Simulation summary

r²SCAN+rVV10 predicts that TmSb15Br48 (1 1 1) [Cm, No. 8] has an E_surf of 0.17 J/m².
r²SCAN+rVV10 predicts that the (111) surface of Cs2TeO4 [Pnma] has an E_surf of 0.34 J/m².
r²SCAN+rVV10 predicts that CsAgSn3 (1 0 3) [I4mm, No. 107] has an E_surf of 0.52 J/m².
DFT (PBEsol) gives the (112) surface of InGe2Sb [I-42d] an E_surf of 0.53 J/m².
r²SCAN+rVV10 gives La4In2O (0 0 1) [I4/mmm, No. 139] an E_surf of 0.71 J/m².
DFT (r2SCAN) predicts that PtAs2 (1 1 0) [Pa-3, No. 205] has an E_surf of 1.52 J/m².
DFT (r2SCAN) predicts that Ti5Cu3 (0 0 1) [P4/mmm, No. 123] has an E_surf of 1.85 J/m².
DFT (r2SCAN) predicts that ScNbGe (0 0 1) [P4/nmm, No. 129] has an E_surf of 1.13 J/m².
r²SCAN+rVV10 gives the (01-12) surface of Mg3TeSe2 [P-3m1] an E_surf of 0.44 J/m².
DFT (r2SCAN) gives Nb4Al2C (3 1 1) [Fd-3m, No. 227] an E_surf of 2.42 J/m².
DFT (r2SCAN) predicts that MnPd5 (10-10) [P-62m, No. 189] has an E_surf of 1.75 J/m².
DFT (r2SCAN) gives TaVC (01-12) [P3m1, No. 156] an E_surf of 2.92 J/m².